We ran LC-ωPBE on a Si dangling bond (backed by two Si and one O) near the interface of SiO2 on Si0.75Ge0.25(001) strained to Si (0.7 Å into the Si0.75Ge0.25 from interface 2, total charge 0, reaction: Si• + H2 → Si-H + H) (remark: one path at one site in one model; the released atom ends up bonded, not free; the same calculation in HSE06 missed its lab check) and found that its relative energy of the initial state (zero: separated neutral dangling bond and H2 gas molecule) is 0.57 eV, its ΔE_TS vs. DB⁰ + H2(g) is 1.33 eV, its E_FS relative to neutral DB + H2(g) is 0.61 eV and its reaction energy referenced to isolated reactants, with the products fully separated is 1.09 eV.
We ran DFT-r2SCAN on a Ga atom (bonded to 4 O; 2.64 Å from the defect) at an O vacancy holding two H (charge +2; as one H on metal and a hydroxyl; the missing O was bonded to 3 Ga; nearest metals Ga at 2.0 Å, Ga at 2.2 Å, Ga at 2.6 Å, Ga at 3.2 Å and Ga at 3.4 Å) in a-InGaO (In:Ga = 1:5) (remark: not checked against measurements; a learned potential made the glass; without the cell's charged background, about 0.2 eV higher per unit of positive charge; with the core hole its sign may differ) and found that its initial-state Ga 1s core-level shift (CLS) from the mean Ga binding energy in the defect-free film is 0.18 eV and its initial-state Ga 1s core-level binding energy shift relative to the same atom in the defect-free structure is 0.26 eV.